Calculated properties

ErPdSn (P-62m)
functional: DFT (r2SCAN)
reflectivity at 450 nm: 42 %
reflectivity at 550 nm: 47 %
reflectivity at 633 nm: 57 %
reflectivity at 650 nm: 59 %

Ba₃PdP₄ (Immm)
functional: r²SCAN+rVV10
reflectivity at 450 nm: 31 %
reflectivity at 550 nm: 32 %
reflectivity at 633 nm: 36 %
reflectivity at 650 nm: 37 %

Hf₆CuZn₅ (Immm)
functional: DFT (r2SCAN)
reflectivity at 450 nm: 54 %
reflectivity at 550 nm: 55 %
reflectivity at 633 nm: 54 %
reflectivity at 650 nm: 54 %

CaPdAgIn (F4̄3m)
functional: DFT (r2SCAN)
reflectivity at 450 nm: 46 %
reflectivity at 550 nm: 77 %
reflectivity at 633 nm: 84 %
reflectivity at 650 nm: 84 %

Sc₅ZrPt₄ (P4/mmm)
functional: DFT (r2SCAN)
reflectivity at 450 nm: 37 %
reflectivity at 550 nm: 57 %
reflectivity at 633 nm: 66 %
reflectivity at 650 nm: 66 %

Pt₄AuSe₈ (F4̄3m)
functional: DFT (r2SCAN)
reflectivity at 450 nm: 46 %
reflectivity at 550 nm: 44 %
reflectivity at 633 nm: 40 %
reflectivity at 650 nm: 39 %

Mg2Ir6B (Fm-3m)
functional: DFT (r2SCAN)
reflectivity at 450 nm: 51 %
reflectivity at 550 nm: 66 %
reflectivity at 633 nm: 64 %
reflectivity at 650 nm: 64 %

LaAu3Ge (Cm)
functional: DFT (r2SCAN)
reflectivity at 450 nm: 49 %
reflectivity at 550 nm: 58 %
reflectivity at 633 nm: 64 %
reflectivity at 650 nm: 66 %

Sc₅Rh₂PdIn₂ (P4/mbm)
functional: DFT (r2SCAN)
reflectivity at 450 nm: 50 %
reflectivity at 550 nm: 51 %
reflectivity at 633 nm: 54 %
reflectivity at 650 nm: 54 %

AgTe2Se3 (Immm)
functional: r²SCAN+rVV10
reflectivity at 450 nm: 75 %
reflectivity at 550 nm: 72 %
reflectivity at 633 nm: 70 %
reflectivity at 650 nm: 70 %

HfZrV₂As₂ (I4mm)
functional: DFT (r2SCAN)
reflectivity at 450 nm: 54 %
reflectivity at 550 nm: 56 %
reflectivity at 633 nm: 55 %
reflectivity at 650 nm: 55 %

Ti₇Al₆ (R3̄m)
functional: DFT (r2SCAN)
reflectivity at 450 nm: 51 %
reflectivity at 550 nm: 56 %
reflectivity at 633 nm: 60 %
reflectivity at 650 nm: 60 %

ZrNi₅Zn₇ (Imm2)
functional: DFT (r2SCAN)
reflectivity at 450 nm: 54 %
reflectivity at 550 nm: 59 %
reflectivity at 633 nm: 61 %
reflectivity at 650 nm: 62 %

SrMg₅Ir₂ (Immm)
functional: DFT (r2SCAN)
reflectivity at 450 nm: 49 %
reflectivity at 550 nm: 59 %
reflectivity at 633 nm: 60 %
reflectivity at 650 nm: 61 %

CaAu₈Ga₄ (I4/mmm)
functional: DFT (r2SCAN)
reflectivity at 450 nm: 68 %
reflectivity at 550 nm: 72 %
reflectivity at 633 nm: 75 %
reflectivity at 650 nm: 76 %

MnGaGe (I4/mmm)
functional: DFT (r2SCAN)
reflectivity at 450 nm: 48 %
reflectivity at 550 nm: 47 %
reflectivity at 633 nm: 51 %
reflectivity at 650 nm: 52 %

Ca₂Mg₅Ag₅ (Pmmm)
functional: DFT (r2SCAN)
reflectivity at 450 nm: 71 %
reflectivity at 550 nm: 76 %
reflectivity at 633 nm: 82 %
reflectivity at 650 nm: 84 %

Y3Zr2TaN6 (C2/m)
functional: DFT (r2SCAN)
reflectivity at 450 nm: 8 %
reflectivity at 550 nm: 72 %
reflectivity at 633 nm: 83 %
reflectivity at 650 nm: 84 %

Pd₂InSi (Pmmn)
functional: DFT (r2SCAN)
reflectivity at 450 nm: 56 %
reflectivity at 550 nm: 55 %
reflectivity at 633 nm: 52 %
reflectivity at 650 nm: 53 %

Ca₃Cu₂Ge₃ (Cmcm)
functional: DFT (r2SCAN)
reflectivity at 450 nm: 50 %
reflectivity at 550 nm: 46 %
reflectivity at 633 nm: 47 %
reflectivity at 650 nm: 46 %

Mo₂AlSi₃ (P4mm)
functional: DFT (r2SCAN)
reflectivity at 450 nm: 46 %
reflectivity at 550 nm: 42 %
reflectivity at 633 nm: 40 %
reflectivity at 650 nm: 40 %

SrCu₅In₂ (Immm)
functional: DFT (r2SCAN)
reflectivity at 450 nm: 57 %
reflectivity at 550 nm: 74 %
reflectivity at 633 nm: 79 %
reflectivity at 650 nm: 79 %

Ga2Al2Sn (P4/mbm)
functional: DFT (r2SCAN)
reflectivity at 450 nm: 92 %
reflectivity at 550 nm: 92 %
reflectivity at 633 nm: 93 %
reflectivity at 650 nm: 93 %

La₄SnGeTe₂ (P2/m)
functional: r²SCAN+rVV10
reflectivity at 450 nm: 36 %
reflectivity at 550 nm: 35 %
reflectivity at 633 nm: 33 %
reflectivity at 650 nm: 33 %